With HSE06, we obtain for ordered K₁.₇₅Rb₀.₂₅PdSSe (P1, No. 1) (remark: doubtful: it includes the strain energy of another functional's geometry) a mixing enthalpy with respect to Cm Rb₂PdSSe and Cm K₂PdSSe of 1.314 meV per atom.

Calculations on ordered Rb₀.₇₅K₁.₂₅PdSSe (P1, No. 1) with mBEEF (remark: doubtful: it includes the strain energy of another functional's geometry) yield a mixing enthalpy with respect to Cm Rb₂PdSSe and Cm K₂PdSSe of 4.664 meV per atom.

With mBEEF, we obtain for ordered K₀.₇₅Rb₁.₂₅PdSSe (P1, No. 1) (remark: doubtful: it includes the strain energy of another functional's geometry) a mixing enthalpy with respect to Cm Rb₂PdSSe and Cm K₂PdSSe of 3.645 meV per atom.